Calculated properties

Task: estimate the r2SCAN result for pyrite-type platinum diphosphide.
Answer: electronic permittivity 17.25, lowest optical vibration at Γ 129 cm⁻¹, highest vibration at Γ, with the longitudinal shift 508 cm⁻¹ and polar coupling factor 1/ε∞ − 1/ε0 0.0079

Q: What does r2SCAN give for tetragonal KNa2PO4 (space group #121)?
A: The electronic permittivity is 2.31.

Task: estimate the r2SCAN result for orthorhombic Cs2Na2ZrTe4 (space group #21).
Answer: electronic permittivity 4.09

Task: estimate the PBEsol result for orthorhombic Ca2TiO4 (space group #61).
Answer: electronic permittivity 5.01, lowest optical vibration at Γ 91 cm⁻¹, highest vibration at Γ, with the longitudinal shift 792 cm⁻¹ and mean frequency of the polar vibrations 141 cm⁻¹

Task: estimate the r2SCAN result for monoclinic YTiNbO6 (space group #14).
Answer: electronic permittivity 5.34, lowest optical vibration 75 cm⁻¹ and highest vibration at Γ, with the longitudinal shift 864 cm⁻¹

Q: What does r2SCAN give for orthorhombic Na3Sm2(BO3)3 (space group #46)?
A: The electronic permittivity is 3.00, the lowest optical vibration at Γ is 69 cm⁻¹, the highest vibration at Γ, with the longitudinal shift is 1398 cm⁻¹ and the mean frequency of the polar vibrations is 106 cm⁻¹.

Task: estimate the r2SCAN result for orthorhombic LaTmO3 (space group #62).
Answer: electronic permittivity 4.26, lowest optical vibration at Γ 77 cm⁻¹, highest vibration at Γ, with the longitudinal shift 636 cm⁻¹ and mean frequency of the polar vibrations 121 cm⁻¹

Task: estimate the r2SCAN result for tetragonal KAgO (space group #139).
Answer: electronic permittivity 3.66, lowest optical vibration 47 cm⁻¹, highest vibration at Γ, with the longitudinal shift 547 cm⁻¹ and frequency of K in step with its own copies 139 cm⁻¹

Q: What does r2SCAN give for tetragonal RbAuP (space group #92)?
A: The electronic permittivity is 6.67.

Q: What does r2SCAN give for monoclinic UTiV2O10 (space group #15)?
A: The electronic permittivity is 5.91, the lowest optical vibration at Γ is 65 cm⁻¹, the highest vibration at Γ, with the longitudinal shift is 1036 cm⁻¹ and the mean frequency of the polar vibrations is 160 cm⁻¹.

Task: estimate the r2SCAN result for orthorhombic ZnSc2Se4 (space group #62).
Answer: electronic permittivity 8.06, lowest optical vibration at Γ 48 cm⁻¹ and highest vibration at Γ, with the longitudinal shift 318 cm⁻¹

Task: estimate the r2SCAN result for rhombohedral Tl2PbW2O8 (space group #166).
Answer: electronic permittivity 4.21